DFT results

r2SCAN predicts that the (100) surface of TaO2 [P21/c] (ending in O over Ta, from the bulk band edges) has a conduction band minimum below the vacuum level of 4.08 eV.
r2SCAN predicts that a (110)-oriented CuRhS$_{4}$Sn surface [Imma] (terminated by a half layer of Cu, with S beneath, from the bulk band edges) has a conduction band minimum below the vacuum level of 4.66 eV.